Calculated properties

With r2SCAN, we obtain for LuAgSi (space group P6̄2m) an Ag–Si nearest-neighbor distance of 2.63 Å and a Lu–Si nearest-neighbor distance of 2.89 Å. With r2SCAN, we obtain for ScTi₂InC (space group P4/mmm) a Ti–C nearest-neighbor distance of 2.13 Å, a Sc–C nearest-neighbor distance of 2.24 Å and a Sc–In nearest-neighbor distance of 3.01 Å. Calculations on C19H19NS (space group P21) with r2SCAN+rVV10 yield a C–H nearest-neighbor distance of 1.08 Å, a smallest carbon–carbon separation d_min of 1.21 Å, a C–N nearest-neighbor distance of 1.33 Å and a C–S nearest-neighbor distance of 1.68 Å. Calculations on Pd₁₂AlSb₃ (space group P4/mmm) with r2SCAN yield a Pd–Al nearest-neighbor distance of 2.74 Å, a smallest palladium–palladium separation d_min of 2.74 Å and a Pd–Sb nearest-neighbor distance of 2.80 Å. With r2SCAN, we obtain for Y₃Co₁₁B₄ (space group P6/mmm) a Co–B nearest-neighbor distance of 2.04 Å, a smallest cobalt–cobalt separation d_min of 2.42 Å and an Y–Co nearest-neighbor distance of 2.88 Å. With r2SCAN, we obtain for Sr3Ru4O12 (space group I4/mmm) a Ru–O nearest-neighbor distance of 1.96 Å and a Sr–O nearest-neighbor distance of 2.51 Å. Calculations on YMgTl (space group P-62m) with r2SCAN yield a Mg–Tl nearest-neighbor distance of 2.91 Å and an Y–Tl nearest-neighbor distance of 3.22 Å. Calculations on PaHSeBr (space group R3m) with r2SCAN+rVV10 yield a Pa–H nearest-neighbor distance of 2.27 Å, a Pa–Se nearest-neighbor distance of 2.85 Å and a H–Br nearest-neighbor distance of 2.94 Å.